Calculated properties

Si–O bond cleavage in Si(OH)$_2$F-OSiH$_3$ (SiO$_2$ cluster model) by acetic acid in aqueous solution, associative pathway, 3 additional explicit waters, etchant concentration 1 mol/L
functional: ωB97M-V/SMD//B3LYP-D4
remark: this method missed its lab check
ΔG‡ at 25 °C (maximum rise in G from the reactants or any prior minimum): 76.7 kJ/mol
log10 of the per-bond transition state theory rate in s⁻¹ at 25 °C in 1 M etchant: -0.6
log_10 of the per-bond second-order Eyring rate constant (M⁻¹ s⁻¹) at 25 °C in the dilute limit: -0.6

dissociation of ReCl$_3$ into ReCl$_2$ and Cl in the gas phase
functional: ωB97M-V//ωB97X-D3(BJ)
remark: not checked against measurements
bond dissociation energy at 0 K: 3.33 eV